P42/nmc tetragonal HfO2 containing 6.25% aluminum and 3.12% tungsten on the metal sites, stress-free, one quasi-random Hf29Al2WO64 cell | HSE06 on r²SCAN+rVV10 geometries (remark: not checked against measurements; the tetragonal cell is distorted, and is tetragonal only on average) | calculated VBM–CBM gap (counting any defect levels): 4.2 eV
the gas-phase abstraction RhH(CO)4 + NH2 → Rh(CO)4 + NH3 | transition-state theory with Eckart tunneling on ωB97M-V//ωB97X-D3(BJ) (remark: not checked against measurements; overstated, as the saddle lies below the reactants) | log10 k_HPL at 100 °C (k in cm³/molecule/s): -12.5 | log10 k_HPL at 200 °C (k in cm³/molecule/s): -12.5 | log10 k_HPL at 300 °C (k in cm³/molecule/s): -12.4 | log10 k_HPL at 400 °C (k in cm³/molecule/s): -12.4